Calculated properties

At the PET-OMAD-S (machine-learned potential) level, trigonal SrInAlGe2 (P3m1) shows a bulk modulus K of 50 GPa.
At the PET-OMat-S (machine-learned potential) level, AuPbBi (P3m1) shows a GH of 4.81 GPa, a polycrystalline Young's modulus (Hill) of 13.64 GPa, an elastic modulus C11 of 39.65 GPa, an elastic modulus C12 of 23.84 GPa, an elastic modulus C13 of 22.06 GPa and an elastic modulus C33 of 36.46 GPa.
According to PBEsol+SOC, cubic La3GaC (Pm-3m) (using the Gd3GaC cell parameters) has a N(E) within ~0.2 eV of EF of 0.732 states/eV per atom.
At the GGA-PBEsol level, trigonal CGe2Si5 (P3m1) (+1.5% shear, axes [11-20] and [1-100]) shows a calculated bandgap of 0.00 eV.